Calculated properties

DFT-PBEsol run on monoclinic Cu₂CdGeSTe₃ [Cm], (010) surface, 4.2 Å film finished: EA = 4.2 eV
DFT-PBEsol run on GeSc2Te4 [I-4m2], (100) surface, 5.9 Å film finished: IP = 4.9 eV
optB86b-vdW run on orthorhombic Mg₂CdS₂Se [Cmc2₁], (100) surface, 18.5 Å film finished: IP = 6.2 eV
HISS run on Ca2Zn4GeSi3 [P-4m2], neutral Zn vacancy (site 1 of 3), 30-atom cell finished: electronic density of states near the Fermi level (within about 0.4 eV) = 0.193 states/eV per atom
revTPSS run on monoclinic SnGe₉Si₂ [Cm], As incorporated on the Ge sublattice (As_Ge) (site 4 of 9), 1 in 27 (remark: doubtful: it includes the strain energy of another functional's geometry) finished: substitution energy = 0.5 eV
PET-OMAD-S+D3(BJ) (machine-learned potential) run on monoclinic HfPtS₃Se [Pm] (remark: doubtful: it relaxed to a cell whose proportions differ from the given one's by over 8%) finished: wavenumber of the lowest-lying optical phonon at the Brillouin zone centre (negative if imaginary) = 71.58 cm-1
sX-LDA run on inverse perovskite Ba₃GeO [Pnma], (100) surface, 15.1 Å film finished: EA = 1.9 eV
DFT-PBEsol run on hexagonal La₃Ag₂NiSn₃ [P-62m] finished: computed band-gap energy = 0.0 eV
BEEF-vdW run on orthorhombic BeHg₃Te₄ [Amm2], Bi incorporated on the Te sublattice (Bi_Te) (next to 1 Be and 3 Hg), 1 in 16 finished: computed energy gap between occupied and unoccupied states = 0.000 eV
DFT-r2SCAN run on Pb8S3Se4Te [P4/mmm], Br substituting for Se (site 2 of 2), 1 in 8 (remark: doubtful) finished: substitution energy = 0.3 eV
DFT-r2SCAN run on rhombohedral In₂Ga₂N₃As [R3m], (11-20) surface, 8.9 Å film finished: surface formation energy = 0.8 J/m2
rev-vdW-DF2 run on monoclinic W₂S₃Te [P2/m] finished: bulk modulus B = 53 GPa
DFT-HSE06 run on tetragonal NbRhAl₂ [P4/mmm], (110) surface, 6.2 Å film finished: computed band-gap energy = 0.0 eV
DFT-HSE06 run on LaRhAsF [P4/nmm] (remark: doubtful: it includes the strain energy of another functional's geometry) finished: ΔHf = -2.3 eV atom⁻¹
DFT-HSE06 run on monoclinic La₃FeAu [C2/m], (010) surface, 3.8 Å film finished: net spin moment = 0.0 μ_B/atom
DFT-HSE06 run on tetragonal Zr₂ZnIn [P4/mmm], (110) surface, 8.6 Å film finished: work function Φ = 3.8 eV